Calculated properties

Calculations on SrMgB2O5 (P21/c) with r²SCAN yield a field gradient Vzz (Sr) of -4.53 ×10²¹ V/m², a field gradient's asymmetry (Sr) of 0.92, a quadrupole coupling size (Sr) of 33.4 MHz, a highest NQR line (Sr) of 5.16 MHz, a field gradient Vzz (Mg) of 1.82 ×10²¹ V/m² and a field gradient's asymmetry (Mg) of 0.52.
Calculations on In3Ir2Y2 (C2/m, No. 12) with r²SCAN yield a field gradient Vzz (Y) of -7.14 ×10²¹ V/m² and a field gradient's asymmetry (Y) of 0.40.
Calculations on MnRb3H6 (Fm-3m, No. 225) with r²SCAN yield a field gradient Vzz (Mn) of 4.26 ×10²¹ V/m², a field gradient's asymmetry (Mn) of 0.00, a quadrupole coupling size (Mn) of 34.0 MHz, a highest NQR line (Mn) of 10.2 MHz, a field gradient Vzz (H) of 0.91 ×10²¹ V/m² and a field gradient's asymmetry (H) of 0.07.
Calculations on Rb2Ni2CoS4 (Fmmm) with r²SCAN yield a field gradient Vzz (Rb) of -3.28 ×10²¹ V/m², a field gradient's asymmetry (Rb) of 0.11, a quadrupole coupling size (Rb) of 10.6 MHz, a highest NQR line (Rb) of 5.31 MHz, a field gradient Vzz (Ni) of -12.0 ×10²¹ V/m² and a field gradient's asymmetry (Ni) of 0.48.